First-principles data

formula	space group	system	functional	result
AsGa	F-43m	ordered substitutional alloy with P occupying 1/4 of the As sites, charge-neutral Ga4As3P cell with P-43m symmetry, under [111] uniaxial tensile stress, remaining stresses zero	r²SCAN	Cauchy stress at 1% tensile strain 1.49 GPa; Cauchy stress at 2.5% tensile strain 3.62 GPa; Cauchy stress at 5% tensile strain 6.85 GPa; Cauchy stress at 7.5% tensile strain 9.62 GPa; Cauchy stress at 10% tensile strain 11.8 GPa; Cauchy stress at 12.5% tensile strain 13.3 GPa
AlN	P63mc	wurtzite, uniaxial tension along [2-1-10], all other stress components relaxed	RPBE	Cauchy stress at 15% tensile strain 31.8 GPa; Cauchy stress at 17.5% tensile strain 34.2 GPa; Cauchy stress at 18.4% tensile strain 34.5 GPa; Cauchy stress at 18.8% tensile strain 34.5 GPa; Cauchy stress at 19.4% tensile strain 33.9 GPa